First-principles data

formula, symmetry, system, theory, remark, result
GaAlAs₂ (P-4m2) at a substitutional O doping level of 1.4×10²¹/cm³ (6.25% of As positions), -, "ordered alloy, periodic array of neutral dopants, at the undoped r2SCAN lattice, site symmetry mm2, no spin-orbit coupling", LAK on r2SCAN geometries, "not checked against measurements; another form is close in energy, and other methods may prefer it; the conduction band edge is ill-defined", shift on doping of the fourth-lowest level into which the conduction band edge splits (majority spin) 0.537 eV; spectral weight of the fourth-lowest level into which the conduction band edge splits (majority spin) 25 %
θ-Al₂O₃, -, "Vac_Al-Hf_Al pair, charge 0, spin 1, on the Al site with 4 O at a mean 1.77 Å and the Al site with 4 O at a mean 1.77 Å, about Cs symmetry, nucleus: O with 3 Al at 1.77 to 1.89 Å, 2.49 Å from the atom with the most spin, mean of 2 alike", HSE06 hybrid DFT, the ground state is unsure, ¹⁷O principal hyperfine coupling constant (smallest in magnitude) -4.06 MHz; ¹⁷O HFC principal value A_ii (second largest in magnitude) -4.08 MHz; ¹⁷O HFC principal value A_ii (greatest in magnitude) -29.7 MHz; core-polarization contribution to the ¹⁷O isotropic hyperfine coupling constant 6.95 MHz
alpha-GaN, -, "Ru_Ga, charge +2, spin 1/2, about Cs symmetry, nucleus: Ru with 4 N at 1.88 to 1.93 Å, part of the defect and with the most spin", PBEsol on HSE06 geometries, -, Voronoi spin population of the atom 0.550 electrons
amorphous In2O3, -, "In atom (bonded to 6 O at 2.07 to 2.57 Å), defect-free, quenched sample 6", HSE06 on r2SCAN geometries, "such values missed their lab check, which had only other elements; a learned potential made the glass", nuclear quadrupole interaction constant C_Q(¹¹⁵In) -178 MHz
amorphous In-Ga-Zn oxide (In:Ga:Zn = 1:4:1), -, "Zn atom (bonded to 4 O; 3.25 Å from the defect) at an O vacancy holding one H (charge +1; as H on metal; the missing O was bonded to 1 In, 1 Ga and 1 Zn; nearest metals Ga at 1.9 Å, In at 2.1 Å, Zn at 2.2 Å, Ga at 3.5 Å and Zn at 3.6 Å)", r2SCAN meta-GGA, such values missed their lab check; a learned potential made the glass, ⁶⁷Zn quadrupole coupling constant (C_Q) -19.4 MHz; EFG asymmetry parameter η 0.69
HCOOH* dissociation to HCOO* + H* on O/Ru(0001) with 9.8 O atoms/nm², -, 1.02 nm² of surface per periodic cell, rev-vdW-DF2, this method missed its lab check on clean surfaces' barriers, "activation energy (E_a) relative to the adsorbed reactant state 0.71 eV; E_a of the reverse step, with the products adsorbed apart as the reference 1.06 eV; difference in gas-referenced transition-state energy between the covered and clean surfaces (covered − clean) 0.32 eV"
glassy Ga₂O₃, -, "one Kr atom, at one cell's bottleneck, in a ring of 6 Ga and 6 O atoms, centred 1.16 Å from the nearest atom of the undisturbed glass, closest contact Kr to O 2.64 Å", r2SCAN+rVV10, a learned potential made the glass; bonds of the glass change; a lower path may be missing, "site-to-site jump distance across the barrier 4.7 Å; largest net atomic displacement in the glass network on barrier crossing 1.9 Å; hopping barrier for that one jump from its shallower minimum, using coarser settings 0.61 eV; E_m of that single hop from its lower-energy site (coarser settings) 3.93 eV"
"hydroxylated m-HfO₂(1̄11) termination (per nm²: 2.3 terminal OH, 2.3 μ-OH, 2.3 H₂O)", -, "C atom (bonded to H and 2 O) of intact adsorbed HCOOH, θ = 0.76 nm⁻²", r2SCAN+rVV10, "at best metastable, as a reacted form is lower", d(C–H) 1.10 Å; shortest C–O bond length 1.25 Å; length of the longest carbon–oxygen bond 1.27 Å; vertical distance above the highest heavy atom of the adsorbate-free surface 1.0 Å
cubic InP, F4̄3m, "Vac_P-C_P pair, charge +1, spin 1/2, about Cs symmetry, nucleus: In with 4 P at 2.55 to 2.58 Å, 4.1 Å from the atom with the most spin", HSE06 hybrid DFT, this charge is never the stable one; the isotropic part lacks core polarization, ¹¹⁵In isotropic hyperfine constant 43.9 MHz; ¹¹⁵In dipolar hyperfine coupling T (A∥ = A_iso + 2T) 4.04 MHz
wurtzite AlN, P6₃mc, "Vac_Al-Ga_Al pair, charge -1, spin 1, about C1 symmetry, nucleus: Ga with 4 N at 1.91 to 1.95 Å, part of the defect, 3.78 Å from the atom with the most spin", PBEsol on HSE06 geometries, -, C_Q(⁶⁹Ga) -10.8 MHz; Voronoi spin population of the atom 0.000 electrons
6-layer WSe₂ in the AbA CaC AbA BcB CaC AbA stacking sequence, -, "stacking listed bottom to top, anions in uppercase", rev-vdW-DF2 with spin-orbit coupling, not checked against measurements, layer 6 character of the valence-band maximum (bottom layer = 1) 99 %; CBM at 0.56 of Γ→K vs. vacuum (top surface) -4.290 eV; CBM weight on layer 1 from the bottom 14 %; CBM weight on layer 2 from the bottom 40 %; CBM weight on layer 3 from the bottom 30 %; CBM weight on layer 4 from the bottom 12 %
bare rutile GeO2(110), -, "ordered monolayer of the sulfonic acid C10H5F17O3S (R-SO3H → RSO3* + H*, R = 1H,1H,2H,2H-perfluorodecyl, H* on a surface anion), 2.8 molecules per nm², 1 per cell", rev-vdW-DF2, this kind of calculation missed its lab check; sensitive to the slab's thickness; such tilts were far too large, inclination of the molecular tails to the surface normal 46 °
MoO₂Br₂* → MoO₂Br* + Br* on Mo(321) with 6.3 × 10¹⁴ Br atoms/cm² present beforehand, -, 1.11 nm² of surface per periodic cell, optB88-vdW//rev-vdW-DF2, "the same calculation in rev-vdW-DF2 missed its lab check on clean surfaces' barriers; the saddle has no imaginary mode on a rigid slab; the layer rearranges into a higher form than its reference, and a lower one may exist; the clean surface's value is doubtful", difference in gas-referenced transition-state energy between the covered and clean surfaces (covered − clean) 3.22 eV
c-Si, -, "Crᵢ-In_Si pair, charge-state-specific ground-state geometry", HSE06 hybrid DFT, -, "lowest eigenvalue of the elastic dipole tensor in charge state 0 (positive for lattice expansion) 10.6 eV; P_2 (q = 0), elastic dipole tensor eigenvalue with P_1 ≤ P_2 ≤ P_3 (positive for expansion) 10.6 eV; largest eigenvalue of the defect force-dipole tensor at charge 0 (positive when the defect expands the lattice) 13.6 eV"
InGaAs2, -, "recoiling As atom, CuAu-ordered zinc blende structure, bonded to 2 Ga and 2 In, 144-atom cell at 0 K, kicked about 3° off [1-1-1], 66° from pointing at a bonded neighbour, on a line that passes 2.3 Å from the As atom 3.7 Å ahead, one trajectory after a recoil of 10.9 eV", r2SCAN meta-GGA, not checked against measurements, trajectory's peak potential energy above that of the defect-free crystal 9.22 eV
Au_3 on clean rutile TiO₂(110), -, lowest in energy among the flat-lying isomers, r2SCAN+rVV10, depends on the slab's thickness, shortest Au-Au bond length in the cluster 2.55 Å; shortest distance to a surface O atom 2.23 Å; Σq_Bader over the cluster atoms 0.13 e; Σm_Hirshfeld over the cluster atoms (spin only) 0.6 Bohr magnetons; cluster/support interaction energy with the isolated cluster kept at its adsorbed geometry (positive for attraction) 2.84 eV
aqueous half-reaction [VOF₂(H₂O)₃] + H⁺ + e⁻ ⇌ [VF₂(OH)(H₂O)₃], -, -, PBE0-D3(BJ)/SMD//B3LYP-D4 with no outer waters, the same calculation in ωB97M-V/SMD missed its lab check; the method's mean absolute error on like measurements is 0.38 V, E°_red (vs. SHE) 0.43 V
Sb2Te3, -, "recoiling Sb atom, tetradymite structure, bonded to 6 Te, 140-atom cell at 0 K, at r2SCAN+rVV10's lattice, kicked along [-1 0.39 0.61 0.14], 19° from pointing at a bonded neighbour, on a line that passes 1.0 Å from the Te atom 2.8 Å ahead, one trajectory after a recoil of 20.6 eV", r2SCAN molecular dynamics, -, potential energy increase ΔU with respect to the ideal lattice after 859.51 fs 7.80 eV; potential energy increase ΔU with respect to the ideal lattice after 1294.51 fs 6.92 eV
the reaction Ni(CH2CHCH2)(Cp)* → Ni(cyclo[CCHCHCHCH])(CH2CHCH2)* + H* on Ni-terminated δ-Ni2Si(100) (axes b < a < c) precovered with 13.4 Si per nm², -, 1.05 nm² cell, harmonic transition-state theory on RPBE//rev-vdW-DF2, "the surface itself rearranges; DFT didn't follow the whole path; may be too fast, as any rise to the separated fragments isn't counted", log10 k_fwd (s⁻¹) at 200 °C 1.1; log10 k_fwd (s⁻¹) at 300 °C 3.1; log10 k_fwd (s⁻¹) at 400 °C 4.5; reactive sticking coefficient at 300 °C (log10) -7.4
Co monomer on a monolayer of Ni strained pseudomorphically to Cu(111), -, -, transition-state theory on PBEsol, not checked against measurements; the added element's arrangement is assumed, single-path hopping rate in the most favourable direction at 25 °C 2.1e+10 s⁻¹; single-path hopping rate in the most favourable direction at 100 °C 5.8e+10 s⁻¹
"Ga/V co-substituted Pca2₁ ZrO₂ (Ga on 3.12% of cation sites, V on 3.12% of cation sites)", -, "fully relaxed, one Zr₃₀GaVO₆₄ SQS, uniform switching through the tetragonal P4_2/nmc structure", DFT-LDA, the same calculation in r2SCAN+rVV10 missed its lab check; real films switch at far lower fields, "intrinsic coercive field for forward switching, from the steepest slope of the energy path 10.6 MV/cm; E_c (intrinsic, max. path slope, backward) 9.7 MV/cm"
amorphous SiO₂ bearing 1.4 free OH groups per nm², -, "ligand transfer O* + GeF4 → O-GeF3* + F*, which hands F to a top Si atom (originally bonded to 4 O), simulation cell with a 1.45 nm² cross-section parallel to the surface", RPBE//r2SCAN+rVV10, "not checked against measurements; a higher saddle may lie on the way; one patch of a glass that a learned potential made; the saddle covers only a later part of the step; the saddle covers only part of the step; the site is in a strained three-membered ring; the surface is metastable, as it has a lower form", reverse reaction barrier 2.09 eV
NbN, P6̄m2, "diffusion of interstitial C, resting configuration: C substituting for N, displaced N atom pushed off its site, minimum-diffusivity direction [001]", PBEsol + harmonic transition-state theory on rescaled r2SCAN geometries and vibrations, "not checked against measurements; most of the impurity would be trapped at vacancies, so a measured diffusivity would be lower", "log₁₀[D(100 °C)/(m² s⁻¹)] -47.4; log₁₀[D(400 °C)/(m² s⁻¹)] -29.4; log₁₀[D(800 °C)/(m² s⁻¹)] -21.0; effective activation energy of diffusivity, −k_B d(ln D)/d(1/T), at 400 °C 2.99 eV; log₁₀[D₀/(m² s⁻¹)] at 400 °C -7.0"
rocksalt MgO, -, "Pb_Mg, defects of charge +2 at 1 × 10²⁰ cm⁻³, no scattering by free electrons or holes", r2SCAN + T-matrix and Boltzmann transport, this method missed its lab check on dopants that give free carriers; the defect's scattering is probably a little low, average rate of phonon scattering by defects at 2 THz 8.4 ns⁻¹; average rate of phonon scattering by defects at 3 THz 150 ns⁻¹; average rate of phonon scattering by defects at 4 THz 450 ns⁻¹; average rate of phonon scattering by defects at 6 THz 94 ns⁻¹; average rate of phonon scattering by defects at 8 THz 94 ns⁻¹; average rate of phonon scattering by defects at 12 THz 210 ns⁻¹